Computed values

Q: What does r2SCAN+rVV10 give for a free-standing (0001) film of 2 cation layers cut from wurtzite (P63mc) ZnO (bare, faces named by its polarization as cut) (remark: not checked against measurements; the film left that phase as it relaxed, and what it became depends on the search)?
A: The average bond length in cation layer 1 from the positive polar surface is 1.873 Å and the average bond length in cation layer 2 from the positive polar surface is 1.873 Å.

Q: What does r2SCAN give for an O atom (bonded to 2 In and 1 Zn; to 3 In and 1 Zn without the defect; 2.30 Å from the defect) at an O vacancy (charge +2; the missing O was bonded to 3 In and 1 Zn; nearest metals In at 2.5 Å, In at 2.5 Å, In at 2.6 Å, Zn at 2.7 Å and In at 3.3 Å) in a-In–Ga–Zn–O with cation ratio In:Ga:Zn = 10:1:1 (remark: not checked against measurements; a learned potential made the glass; without the cell's charged background, about 0.2 eV higher per unit of positive charge; with the core hole its sign may differ)?
A: The O 1s BE shift (initial state only) vs. mean O BE of the defect-free film is 0.19 eV and the ΔEB(O 1s, initial state) with respect to the same site in the defect-free cell is 0.08 eV.